First-principles data

rev-vdW-DF2 run on AlH(CH3) on Al/Ir-terminated IrAl(110) with 2.9 preadsorbed CH2CHCH2 per nm², 1.02 nm² cell (remark: this method missed its lab check on clean surfaces; a bond is so stretched that an adsorbate may be little more than its pieces) finished: formation energy (against Al(s) and CH4(g)) = -1.61 eV, change in adsorption energy from the clean surface (positive if weaker) = 0.21 eV
HISS run on C on Si's site near the interface of SiO2 on the polar faces of 4H-SiC, 1.3 Å into the amorphous SiO2 from interface 2, the C face, (000-1), of 4H-SiC against SiO2, at a site bonded to 4 O, Fermi level at the VBM of 4H-SiC, against graphite and Si (remark: one site in one model; involves a charge that breaks a bond of the interface's own; not checked against measurements) finished: formation energy (charge -1) = 9.67 eV
HSE06 (relaxed in HSE06) run on missing oxygen atom in amorphous Ga-Sn-Zn oxide with Ga, Sn and Zn in the atomic ratio 1:2:4, mean over sites, Fermi level at the conduction band minimum, against ½O2 (remark: a learned potential made the glass; not checked against measurements; some of its traps are shallow in r2SCAN, and may ionise in a larger cell) finished: formation energy (charge 0) = 3.38 eV
optB88-vdW//rev-vdW-DF2 run on Rh(MeCp) adsorbed on Rh(100) (remark: the same calculation in rev-vdW-DF2 missed its lab check; a ligand is bound by another atom than usual; an adsorbate's ring lies on the surface, and has nearly left its metal) finished: formation energy (against Rh(s), CH4(g) and H2(g)) = 4.63 eV
HISS run on silicon vacancy close to the Si(001)/Si3N4 interface, 3.8 Å into the Si from interface 1, at a site bonded to 4 Si, Fermi level at the VBM of Si, against Si (remark: one site in one model; the defect moves or rebonds away from this site; includes a wider rearrangement of the stack; not converged with the cell's size; not checked against measurements) finished: formation energy (charge -2) = 5.49 eV
r2SCAN+rVV10//rev-vdW-DF2 run on Cu(CH3C(O)CHC(CH2)O)(acac) adsorbed on Al/Cu-terminated θ-CuAl2(101), acac: acetylacetonate (remark: the same calculation in rev-vdW-DF2 missed its lab check; some starts fell apart, so it may be short-lived) finished: formation energy (against Cu(s), CH4(g), H2O(g) and H2(g)) = 8.90 eV
r2SCAN+rVV10//rev-vdW-DF2 run on Rh(CH2CHCH2)(CH2CHCH) on Al/Rh-terminated RhAl(110) at an initial Al adatom coverage of 11.9 × 10¹⁴ cm⁻², 1.01 nm² cell (remark: the same calculation in rev-vdW-DF2 missed its lab check on clean surfaces) finished: formation energy (against Rh(s), CH4(g) and H2(g)) = 5.23 eV, change in adsorption energy from the clean surface (positive if weaker) = -0.27 eV
DFT-r2SCAN run on extra H atom at an interstitial site near the amorphous Al2O3/amorphous SiO2 interface, 4.7 Å into the amorphous SiO2 from interface 1, bonded to 1 O at charge +1, bonded to 1 Si at charge -1, Fermi level at the VBM of amorphous Al2O3, against H2 molecules (remark: one site in one model; includes a wider rearrangement of the stack; not checked against measurements) finished: formation energy (charge +1) = -1.99 eV
RPBE//rev-vdW-DF2 run on SiHI2 on Si-terminated CoSi2(111) with a preadsorbed CO density of 3.6 × 10¹⁴ cm⁻², 1.12 nm² cell (remark: the same calculation in rev-vdW-DF2 missed its lab check on clean surfaces) finished: formation energy (against HI(g), SiH4(g) and H2(g)) = -1.14 eV
HSE06+D3(BJ) run on near-interface oxygen interstitial in a-HfO2/ML-WS2, 3.7 Å into the amorphous HfO2 from interface 2, bonded to 2 Hf at charge 0, bonded to 4 Hf at charge -2, Fermi level at the VBM of monolayer WS2, against O2 molecules (remark: one site in one model; its depth differs with its charge; not checked against measurements) finished: formation energy (charge -1) = 2.12 eV
HISS run on O at an interstitial site in amorphous In-Ga-Zn oxide (In:Ga:Zn = 2:3:1 at. ratio), at a site where it rests at charge 0 as a peroxide ion, with O bonded to In at 2.11 Å, In at 2.17 Å, and O bonded to In at 2.12 Å, In at 2.12 Å, Fermi level at the conduction band minimum, against ½O2 (remark: a learned potential made the glass; not checked against measurements, and a related check on crystals missed; one site in one model; includes a lasting rearrangement of the glass) finished: formation energy (charge -2) = -2.07 eV
DFT-r2SCAN run on missing In atom near the interface of an Al2O3 film on In0.5Ga0.5As(110), 2.6 Å into the In0.5Ga0.5As from interface 2, the lower (110) face of In0.5Ga0.5As against Al2O3, at a site bonded to 4 As, Fermi level at the VBM of In0.5Ga0.5As, against tetragonal In (remark: one site in one model; includes a wider rearrangement of the stack; the carrier is trapped on other atoms nearby; the defect moves or rebonds away from this site; not converged with the cell's size; an unsure charge correction; not checked against measurements) finished: formation energy (charge -2) = 1.94 eV
DFT-HSE06 run on interstitial H near the interface of SiO2 on Si(001) (model 3), 1.3 Å into the amorphous SiO2 from interface 1, bonded to 1 Si at charge +1, bonded to 1 Si at charge -1, Fermi level at the VBM of Si, against H2 molecules (remark: one site in one model; its rebonding leaves an atom further out short of a bond; the H stays a proton, with its electrons on the stack's own atoms; not checked against measurements) finished: formation energy (charge 0) = 1.03 eV
r2SCAN+rVV10//rev-vdW-DF2 run on SiIN(CH3)2 adsorbed on Mo/Si-terminated tetragonal MoSi2(110) (remark: the same calculation in rev-vdW-DF2 missed its lab check; an adsorbate has partly split; some starts fell apart, so it may be short-lived) finished: formation energy (against CH4(g), NH3(g), SiH4(g), HI(g) and H2(g)) = -0.85 eV
HISS run on oxygen vacancy in amorphous mixed In–Ti oxide, metal ratio In:Ti = 5:1, mean over sites, Fermi level at the conduction band minimum, against ½O2 (remark: a learned potential made the glass; not checked against measurements; single trapped electrons weren't searched, and may be lower in hybrids; some of its traps are shallow in r2SCAN, and may ionise in a larger cell) finished: formation energy (charge 0) = 3.88 eV
DD-PBE0 run on F_O defect in a-In-Ga-O (In/Ga = 1/5), at an O site originally bonded to Ga at 1.84 Å, Ga at 1.90 Å, Ga at 1.98 Å, Fermi level at the conduction band minimum, against ½F2 and ½O2 (remark: a learned potential made the glass; not checked against measurements; one site in one model) finished: formation energy (charge +1) = 0.11 eV
optB88-vdW//rev-vdW-DF2 run on atomic H adsorbed on Ni/Si-terminated NiSi(111) precovered with 1.9 dmap per nm², 1.54 nm² cell, dmap: 1-dimethylamino-2-propoxide (remark: the same calculation in rev-vdW-DF2 missed its lab check on clean surfaces; the layer rearranges into a lower form than its reference) finished: formation energy (against H2(g)) = -0.62 eV
rev-vdW-DF2 run on AlClI3 adsorbed on the Al-terminated NiAl(100) surface (remark: this method missed its lab check; an adsorbate has partly split; some starts fell apart, so it may be short-lived) finished: formation energy (against Al(s), HCl(g), HI(g) and H2(g)) = -7.95 eV
RPBE//rev-vdW-DF2 run on H* on F-precovered, Si-terminated tetragonal WSi2(112) (4.8 F/nm²), 1.24 nm² cell (remark: the same calculation in rev-vdW-DF2 missed its lab check on clean surfaces) finished: formation energy (against H2(g)) = -0.19 eV, change in adsorption energy from the clean surface (positive if weaker) = 0.34 eV
HSE06 (relaxed in HSE06) run on F on O's site in amorphous Ga-Zn oxide (Ga:Zn = 1:5), at an O site originally bonded to Zn at 1.82 Å, Zn at 2.05 Å, Zn at 2.12 Å, Zn at 2.18 Å, Fermi level at the conduction band minimum, against ½F2 and ½O2 (remark: a learned potential made the glass; not checked against measurements; one site in one model) finished: formation energy (charge +1) = -1.04 eV
r2SCAN+rVV10//rev-vdW-DF2 run on Hf(CH3O)(MeCp)(CH3) adsorbed on Hf/N-terminated HfN(100) (remark: the same calculation in rev-vdW-DF2 missed its lab check) finished: formation energy (against Hf(s), CH4(g), H2O(g) and H2(g)) = 3.93 eV
DFT-HSE06 run on interstitial Na near the Si4O5N2/Si(001) interface, 1.4 Å into the amorphous Si4O5N2 from interface 2, bonded to 6 O at charge +1, Fermi level at the VBM of Si, against bcc Na (remark: one site in one model; a hybrid's energy for a metal is a doubtful reference; not checked against measurements) finished: formation energy (charge +1) = -0.91 eV
optB88-vdW//rev-vdW-DF2 run on atomic Al adsorbed on Al/Co-terminated CoAl(110) precovered with 7.7 Al(CH3) per nm², 0.91 nm² cell (remark: the same calculation in rev-vdW-DF2 missed its lab check on clean surfaces) finished: formation energy (against Al(s)) = 0.23 eV, change in adsorption energy from the clean surface (positive if weaker) = 0.83 eV
DFT-HSE06 run on one water molecule incorporated either molecularly or dissociatively (two OH) in amorphous InGaO of composition In:Ga = 3:1, at a site beside a void where it rests at charge 0 as two hydroxyls, with O bonded to In at 2.06 Å, In at 2.16 Å, and O bonded to In at 2.17 Å, In at 2.21 Å, Fermi level at the conduction band minimum, against water vapour (remark: a learned potential made the glass; not checked against measurements, and a related check on crystals missed; without dispersion; one site in one model; includes a lasting rearrangement of the glass) finished: formation energy (charge 0) = -0.87 eV